DFT results

Within derived from HSE06 and from an estimate of the branch point (r²SCAN), As2 Be2 Ca1 (P-3m1, no. 164) is found to have a shifted BPE referenced to the top of the valence band of 0.128 eV.